First-principles data

Crystal; Space group; Method; Basal-plane hole effective mass [m₀]; Effective hole mass along the crystallographic c axis [m₀]
NiAl₂S₄; #91; DFT (r2SCAN); 3.2; 0.89